When rhombohedral Cs1 F6 Rh1 (space group R-3) is calculated with SevenNet-0 (machine-learned potential) (remark: without LO-TO splitting), the top optical phonon is 584 cm-1.
We ran DFT (PBEsol) on HfNbMo2 (space group Fm-3m) (remark: without LO-TO splitting) and found that its top optical phonon is 223 cm-1.